Calculated properties

compound  space group  theory  result
KPuGeS3  P21/m, No. 11  r2SCAN+rVV10  saturation magnetisation μ_0M_s 0.36 T
Ti3VMn2  P4/mmm  DFT (r2SCAN)  NN Ti–Mn separation 2.67 Å; NN Ti–V separation 2.74 Å